First-principles data

r2SCAN+rVV10 gives a wurtzite Al0.67Sc0.33N(0001) capacitor with short-circuited Pt(110) electrodes (t = 8 cation layers, ordered zigzag chains of minority cations, fcc Pt strained to film, monodomain, abrupt interfaces, layers numbered along +P) (remark: not checked against measurements; the electrode is strained by up to 6.5%) an out-of-plane polar cation-anion offset in cation plane 1 of 0.42 Å, an out-of-plane polar cation-anion offset in cation plane 2 of 0.50 Å, an out-of-plane polar cation-anion offset in cation plane 3 of 0.50 Å, an out-of-plane polar cation-anion offset in cation plane 4 of 0.50 Å, an out-of-plane polar cation-anion offset in cation plane 5 of 0.50 Å and an out-of-plane polar cation-anion offset in cation plane 6 of 0.49 Å.

r2SCAN+rVV10 gives a zero-bias junction of w-Al0.67Sc0.33N(0001) with Si-terminated CoSi2(111) on both sides (8 cation planes thick, ordered alloy with zigzag chains of the rarer cation, fluorite-type CoSi2 strained to fit the film, abrupt single-domain model, polarized from bottom to top, with one N moved from the film's outermost layer into the electrode at the bottom interface, one per 83 Å², neutral cell, planes counted from the interface that the polarization points away from) (remark: not checked against measurements; an electrode reconstructed) an out-of-plane polar cation-anion offset in cation plane 1 of 0.47 Å, an out-of-plane polar cation-anion offset in cation plane 2 of 0.52 Å, an out-of-plane polar cation-anion offset in cation plane 3 of 0.52 Å, an out-of-plane polar cation-anion offset in cation plane 4 of 0.51 Å, an out-of-plane polar cation-anion offset in cation plane 5 of 0.51 Å and an out-of-plane polar cation-anion offset in cation plane 6 of 0.51 Å.

r2SCAN+rVV10 predicts that a short-circuited metal-ferroelectric-metal capacitor of P4mm PbTiO3(001) with RuO2-terminated SrRuO3(001) as the metal (25 cation planes thick, ending in PbO, cubic perovskite SrRuO3 strained to fit the film, abrupt single-domain model, planes counted from the interface that the polarization points away from) (remark: not checked against measurements) has an out-of-plane polar cation-anion offset in cation plane 1 of 0.36 Å, an out-of-plane polar cation-anion offset in cation plane 2 of 0.27 Å, an out-of-plane polar cation-anion offset in cation plane 3 of 0.37 Å, an out-of-plane polar cation-anion offset in cation plane 4 of 0.29 Å, an out-of-plane polar cation-anion offset in cation plane 5 of 0.37 Å and an out-of-plane polar cation-anion offset in cation plane 6 of 0.29 Å.

r2SCAN+rVV10 predicts that ferroelectric t-PbTiO3(001) (P4mm) between (001)-oriented platinum plates with no voltage across them (17 cation planes thick, ending in TiO2, fcc Pt strained to fit the film, abrupt single-domain model, with Zr in place of all the outermost cations at its top interface, polarized away from the top interface, planes counted from the interface that the polarization points away from) (remark: not checked against measurements) has an out-of-plane polar cation-anion offset in cation plane 1 of 0.58 Å, an out-of-plane polar cation-anion offset in cation plane 2 of 0.49 Å, an out-of-plane polar cation-anion offset in cation plane 3 of 0.33 Å, an out-of-plane polar cation-anion offset in cation plane 4 of 0.49 Å, an out-of-plane polar cation-anion offset in cation plane 5 of 0.34 Å and an out-of-plane polar cation-anion offset in cation plane 6 of 0.48 Å.